Simulation summary

amorphous InGaZnO_x (In/Ga/Zn molar ratio 1/4/1), O atom (neighbours Ga at 1.81 Å (which has 4 O), Zn at 1.89 Å (4 O), Zn at 1.98 Å (5 O)), defect-free, quenched sample 5, 1 eV broadening, energy scale calibrated to ZnO's measured peak
functional: LAK with a full core hole on r2SCAN geometries
remark: not checked against measurements; a learned potential made the glass
peak cross-section of the O K-edge absorption (the only peak): 1.15 Mb

a-In-Zn-O (cation ratio In:Zn = 2:1), O atom (neighbours Zn at 1.88 Å (which has 5 O), Zn at 1.90 Å (4 O), In at 2.05 Å (5 O)), defect-free, quenched sample 8, 1 eV broadening, energy scale calibrated to ZnO's measured peak
functional: r2SCAN with a full core hole
remark: not checked against measurements; a learned potential made the glass
peak cross-section of the O K-edge absorption (1st of 5 peaks): 0.65 Mb
peak cross-section of the O K-edge absorption (2nd of 5 peaks): 0.91 Mb
peak cross-section of the O K-edge absorption (3rd of 5 peaks): 0.64 Mb
peak cross-section of the O K-edge absorption (4th of 5 peaks): 0.38 Mb
peak cross-section of the O K-edge absorption (5th of 5 peaks): 0.38 Mb

amorphous InGaZnO_x (In/Ga/Zn molar ratio 2/3/1), O atom (neighbours Ga at 1.86 Å (which has 5 O), Ga at 1.87 Å (4 O), Ga at 1.93 Å (5 O)), defect-free, quenched sample 4, 1 eV broadening, energy scale calibrated to ZnO's measured peak
functional: LAK with a full core hole on r2SCAN geometries
remark: not checked against measurements; a learned potential made the glass
peak cross-section of the O K-edge absorption (1st of 2 peaks): 1.45 Mb
peak cross-section of the O K-edge absorption (2nd of 2 peaks): 0.39 Mb

a-In-Ga-O (cation ratio In:Ga = 1:1), O atom (neighbours Ga at 2.01 Å (which has 5 O), In at 2.16 Å (5 O), In at 2.24 Å (4 O), In at 2.34 Å (6 O); 2.62 Å from the defect) at an O vacancy (charge +2; the missing O was bonded to 2 In and 1 Ga; nearest metals In at 2.3 Å, In at 2.4 Å, Ga at 3.3 Å, In at 3.4 Å and In at 3.6 Å), 1 eV broadening, energy scale calibrated to ZnO's measured peak
functional: r2SCAN with a full core hole
remark: not checked against measurements; a learned potential made the glass
peak cross-section of the O K-edge absorption (1st of 2 peaks): 1.29 Mb
peak cross-section of the O K-edge absorption (2nd of 2 peaks): 0.63 Mb

amorphous InGaZnO_x (In/Ga/Zn molar ratio 1/1/2), O atom (neighbours Zn at 1.98 Å (which has 4 O), Zn at 2.07 Å (4 O), In at 2.14 Å (6 O), In at 2.24 Å (5 O)), defect-free, quenched sample 6, 1 eV broadening, energy scale calibrated to ZnO's measured peak
functional: r2SCAN with a full core hole
remark: not checked against measurements; a learned potential made the glass
peak cross-section of the O K-edge absorption (1st of 4 peaks): 0.86 Mb
peak cross-section of the O K-edge absorption (2nd of 4 peaks): 0.99 Mb
peak cross-section of the O K-edge absorption (3rd of 4 peaks): 0.31 Mb
peak cross-section of the O K-edge absorption (4th of 4 peaks): 0.41 Mb

amorphous InGaZnO4 of low density (5.53 g/cm³), O atom (neighbours Zn at 1.89 Å (which has 4 O), Zn at 1.94 Å (4 O), In at 2.19 Å (6 O), In at 2.21 Å (5 O)), defect-free, quenched sample 5, 1 eV broadening, energy scale calibrated to ZnO's measured peak
functional: r2SCAN with a full core hole
remark: not checked against measurements; a learned potential made the glass
peak cross-section of the O K-edge absorption (1st of 3 peaks): 0.81 Mb
peak cross-section of the O K-edge absorption (2nd of 3 peaks): 0.90 Mb
peak cross-section of the O K-edge absorption (3rd of 3 peaks): 0.67 Mb

a-In-Ga-O (cation ratio In:Ga = 2:1), O atom (neighbours Ga at 1.85 Å (which has 4 O), In at 2.14 Å (5 O), In at 2.32 Å (6 O), In at 2.33 Å (6 O)), defect-free, quenched sample 6, 1 eV broadening, energy scale calibrated to ZnO's measured peak
functional: LAK with a full core hole on r2SCAN geometries
remark: not checked against measurements; a learned potential made the glass
peak cross-section of the O K-edge absorption (1st of 2 peaks): 1.05 Mb
peak cross-section of the O K-edge absorption (2nd of 2 peaks): 0.77 Mb

a-Ga-Zn-O (cation ratio Ga:Zn = 1:1), O atom (neighbours Ga at 1.80 Å (which has 4 O), Zn at 1.91 Å (4 O), Zn at 1.95 Å (5 O)), defect-free, quenched sample 6, 1 eV broadening, energy scale calibrated to ZnO's measured peak
functional: LAK with a full core hole on r2SCAN geometries
remark: not checked against measurements; a learned potential made the glass
peak cross-section of the O K-edge absorption (1st of 3 peaks): 1.02 Mb
peak cross-section of the O K-edge absorption (2nd of 3 peaks): 0.64 Mb
peak cross-section of the O K-edge absorption (3rd of 3 peaks): 0.43 Mb